NaBa3SrTa3O12 in R-3m; B3PW91 (remark: doubtful: it includes the strain energy of another functional's geometry); energy relative to the composition-weighted average of NaBa4Ta3O12 and NaSr4Ta3O12 in their Im-3m forms 1.548 meV per atom
FeBi2 in I4/mcm, Sn substituting for Bi, 1 in 16; DFT-PBEsol (remark: doubtful); total spin moment ms of the cell 18.53 Bohr magnetons
Mg2MnPd3 in P-3m1; DFT-PBEsol (remark: not the ground state); magnetic moment per atom 0.72 μB per atom
ZrNi4Ag in F-43m, Au_Ag, 1 in every 4 substituted; optB88-vdW (remark: doubtful: it includes the strain energy of another functional's geometry); energy of substitution -0.60 eV
YScSb2 in P-3m1, (10-10) facet, slab thickness = 14.5 Å; r2SCAN+SOC (remark: doubtful: it includes the strain energy of another functional's geometry); specific surface energy 0.89 J m⁻²
MgCu2SiTe3S in Pc; DFT-HSE06; volume 25.4 Å3/atom
Ta2Co3Au2 in R-3m, (0001) facet, slab thickness = 6.6 Å; DFT (LDA); N(E) within ~0.2 eV of EF 1.009 states/eV per atom; spin polarisation in the vicinity of the Fermi level -26.73 %; maximum local spin moment 0.785 Bohr magnetons
Ba8ZnGa2 in C2/m, (110) surface, 11.0 Å film; DFT-HSE06; WF 2.30 eV